[DFT (r2SCAN)] tetragonal Sc5CoNi4 (#123), (1 1 0) surface plane, slab thickness = 6.6 Å: near-Fermi-level density of states (DOS, window half-width ≈ 0.2 eV) = 0.721 states/eV per atom, spin polarization around the Fermi energy = -2.42 %, largest on-site spin moment = 1.249 μ_B
[MVS] FeBi2O6 (P42/mnm), Sb substituting for Bi, 1 in 8: near-Fermi-level density of states (DOS, window half-width ≈ 0.4 eV) = 0.269 states/eV per atom, spin polarization around the Fermi energy = 6.37 %, total spin magnetic moment of the cell = 15.14 μ_B, largest on-site spin moment = 3.604 μ_B
[DFT (r2SCAN)] rhombohedral MnPt2Sn4 (#166), (0001) surface plane, slab thickness = 9.1 Å: work function = 4.13 eV
[vdW-DF-C09] Li2AgAsS4 (I-42m): directional harmonic mean hole mass ⟨1/m_h*⟩⁻¹ = 1.309 m0
[vdW-DF3-opt1] Zr5P2Se4 (C2/m), neutral Se vacancy (3-fold site), 33-atom cell, from the pure elements (remark: doubtful: it includes the strain energy of another functional's geometry): formation energy = 2.92 eV
[MACE-MPA-0 (machine-learned potential)] tetragonal Pd4Cu5 (#139) (remark: without LO-TO splitting): highest-frequency Γ mode without LO–TO splitting = 209 cm-1
[EV93] orthorhombic Hf2TaMoSi2 (#31), (1 0 0) surface plane, slab thickness = 3.5 Å: work function = 3.38 eV
[DFT (r2SCAN)] tetragonal La2Rh3CuGa4 (#115), Ga-site Sn (Sn(Ga)) (site 2 of 3), substitution level 1/16: a-axis lattice constant = 4.330 angstrom, length of lattice vector c = 10.11 angstrom, ⟨d_NN⟩ (dopant site, 4-fold coordination) = 2.633 angstrom, change in cell volume per atom = 0.997 %
[DFT (PBEsol)] cubic Ti3Mo (#225) (remark: doubtful: the cell and its end members may not have kept one structure): ΔE_mix vs. Im-3m Mo and Im-3m Ti = -78.71 meV/atom
[PET-OMAD-S (machine-learned potential)] monoclinic Ag2AlGaSe4 (#7): bulk elastic modulus = 57 GPa
[HSEsol] monoclinic Sb6Se2Te7 (#8): computed lowest direct bandgap = 0.353 eV, directional harmonic mean hole mass ⟨1/m_h*⟩⁻¹ = 0.131 m0
[hybrid DFT (HSE06)] orthorhombic LaAuSTe (#57), neutral native Te interstitial (Te(i)), 32-site supercell: computed widest band gap in the vicinity of the Fermi level = 1.233 eV, computed E_LUMO − E_HOMO = 1.233 eV
[hybrid DFT (HSE06)] tetragonal Mg5La2Y (#139), (1 1 0) surface plane, slab thickness = 7.7 Å: computed energy band gap = 0.00 eV
[DFT (r2SCAN)] monoclinic SnGe5Te6 (#6), Ge-site Sb (Sb(Ge)) (site 3 of 3), substitution level 1/10: a-axis lattice constant = 4.456 angstrom, unit cell dimension b = 12.75 angstrom, length of lattice vector c = 6.222 angstrom, ⟨d_NN⟩ (dopant site, 6-fold coordination) = 3.171 angstrom, change in cell volume per atom = 0.940 %
[DFT (r2SCAN)] NbV3Rh4In2 (Amm2): mean atomic volume = 15.3 Å³ per atom
[HISS] Ta5B2Ge (Fmmm), Hf substituting for Ta (4-fold site), 1 in 20: near-Fermi-level density of states (DOS, window half-width ≈ 0.4 eV) = 0.275 states/eV per atom